At the rev-vdW-DF2 level, the reaction of Ir(CH<sub>2</sub>CHCH<sub>2</sub>)<sub>3</sub>(g) with 3/2 CH<sub>3</sub>OH(g) to give Ir(s), 3 CH<sub>3</sub>CHCH<sub>2</sub>(g) and 3/2 HCHO(g) (remark: this method missed its lab check, putting depositions too far uphill) shows a ΔE<sub>el</sub> for the reaction of -0.52 eV, a Gibbs free energy of reaction at 200 °C and 1 bar partial pressure of each gas of -2.49 eV, a Gibbs free energy of reaction at 300 °C and 1 bar partial pressure of each gas of -2.86 eV and a Gibbs free energy of reaction at 400 °C and 1 bar partial pressure of each gas of -3.23 eV.
At the r2SCAN+rVV10//rev-vdW-DF2 level, the reaction Mo((CH3)3CN)2(N(CH3)2)2(g) + 5 SiHCl3(g) → MoSi2(s) + 3 SiCl4(g) + 2 CH3C(CH2)CH3(g) + 4 HCN(g) + 6 H2(g) + 3 HCl(g) (remark: this method missed its lab check, putting depositions too far uphill) shows a ΔE<sub>el</sub> for the reaction of 10.62 eV, a Gibbs free energy of reaction at 200 °C and 1 bar partial pressure of each gas of 1.39 eV, a Gibbs free energy of reaction at 300 °C and 1 bar partial pressure of each gas of -0.20 eV and a Gibbs free energy of reaction at 400 °C and 1 bar partial pressure of each gas of -1.81 eV.